transition-state theory on r2SCAN+rVV10 gives the reaction Hf(OtBu)4 → C16H35HfO4* + H* (by C-H scission; Hf(OtBu)4 = tetrakis(tert-butoxo)hafnium) at a full inhibitor layer of 3-hexyne (bound by hexyne → C6H9* + ½ H2; 3.4 per nm²) on pristine W(110) (1.48 nm² supercell, gas pressure 10 Pa) (remark: not checked against measurements; assumes that the H is carried off; with estimated vibrations) a log10 of the net rate per site in s⁻¹, ignoring competing reactions (150 °C) of -28.4, a log10 of the net rate per site in s⁻¹, ignoring competing reactions (250 °C) of -24.4 and a log10 of the net rate per site in s⁻¹, ignoring competing reactions (350 °C) of -21.6.